Computed values

When Pt2Mo-type MoNi2 (under biaxial strain of -4.5% in the (001) plane) is calculated with PET-OMAD-S (machine-learned potential), the atomic volume is 11.3 Å^3/atom.
We ran r2SCAN meta-GGA on MnNi (P4/mmm) (on the lattice of MnCu) and found that its average DOS within approximately ±0.4 eV of the Fermi level is 0.769 states/eV per atom, its highest zone-center phonon frequency of the computed cell is 235.0 cm-1 and its max. atomic spin moment ms is 3.890 Bohr magnetons.
We ran DFT-LDA on Ba2SrPbSe4 (P2/m) (remark: without LO-TO splitting) and found that its highest phonon wavenumber at q = 0 (without LO–TO splitting) is 152 cm-1.
We ran r2SCAN meta-GGA on Sc3Hf2ZrP6 (C2/m) and found that its mean interatomic distance between hafnium and its 6 nearest neighbouring atoms is 2.626 angstrom and its mean interatomic distance between zirconium and its 6 nearest neighbouring atoms is 2.647 angstrom.